{"formula": "Cl adatom on mixed-terminated (Ru/Si) CsCl-type RuSi(110) in the presence of 14.4 adsorbed F per nm²", "case": "periodic surface cell of 0.97 square nanometres", "xc": "rev-vdW-DF2", "remark": "the surface itself rearranges; the layer rearranges into a lower form than its reference; an adsorbed state may be short-lived; the layer has a lower arrangement that the search missed; the search may have missed a lower arrangement of the layer; may include a further rebuilding of the surface; the layer is metastable", "net adsorbate charge (Bader partitioning of the electron density) [e]": -0.32, "ΔWF on adsorption [eV]": -0.16, "upper end of the adsorbate's harmonic vibrational spectrum [cm⁻¹]": 287}
{"formula": "Al(CH3)3_ad → Al(CH3)2_ad + CH3_ad on F-precovered RuAl(100) (Al-term., 13.0 F_ad/nm²)", "case": "periodic surface cell of 1.07 square nanometres", "xc": "harmonic transition-state theory on RPBE//rev-vdW-DF2", "remark": "the surface itself rearranges; the layer rearranges into a higher form than its reference, and a lower one may exist; an earlier saddle may be higher; the reactant is unbound in this method, so this means little", "lg(k_fwd/s⁻¹) at 200 °C": 10.0, "lg(k_fwd/s⁻¹) at 300 °C": 10.3, "lg(k_fwd/s⁻¹) at 400 °C": 10.6}
{"formula": "gas-phase addition W((CH3)3CN)2(N(CH3)2)2 + HCl → W((CH3)3CNH)((CH3)3CN)(N(CH3)2)2Cl", "xc": "r2SCAN-D4//ωB97X-D3(BJ)", "remark": "not checked against measurements", "heat of reaction ΔH at 298 K [kJ mol⁻¹]": -99.8}
{"formula": "monoclinic HfO2", "sg": "P21/c", "case": "Ba on Hf's site next to Nb on Hf's site, charge -2, spin 1/2, about C1 symmetry, nucleus: Hf with 7 O at 2.05 to 2.23 Å, 3.37 Å from the atom with the most spin", "xc": "r2SCAN on HSE06 geometries", "remark": "hardly checked against measurements for such a metal; the isotropic part lacks core polarization", "Hf-177 isotropic HFCC [MHz]": 16.1, "axial part (A∥ − A_iso)/2 of the ¹⁷⁷Hf hyperfine tensor [MHz]": 0.26}